Simulation summary

| Compound | System | Method | Remark | Result |
|---|---|---|---|---|
| polar Pca2₁ HfO2 with cation-site fractions of 3.12% Ba and 3.12% Mo | no applied stress, random alloy modelled by one Hf30BaMoO64 SQS, single-domain, axis convention: 1 the longest axis, 3 parallel to P on the fluorite-referenced branch | DFT-r2SCAN | not checked against measurements; functionals disagree widely | thin-film piezoelectric coefficient d33,f along c, substrate-clamped -4.75 pm/V |
| a-Al2O3/bixbyite In2O3(001) | O vacancy (charge +2; 0.1 Å into the amorphous Al2O3 from the interface; nearest its centre are O at 1.9 Å, Al at 1.9 Å and O at 2.1 Å) in a stack | PBEsol on HSE06 geometries | atoms' shifts narrowly missed their lab check; one small model of the interface; includes a wider rearrangement of the stack | defect-induced initial-state O 1s CLS of a single atom at 3.3 Å from the centre of the defect 1.26 eV; defect-induced initial-state O 1s CLS of a single atom at 3.4 Å from the centre of the defect 0.26 eV; defect-induced initial-state Al 2p CLS of a single atom at 3.5 Å from the centre of the defect 0.76 eV; defect-induced initial-state In 3d CLS of a single atom at 3.6 Å from the centre of the defect 0.81 eV; defect-induced initial-state Al 2p CLS of a single atom at 3.7 Å from the centre of the defect 0.08 eV |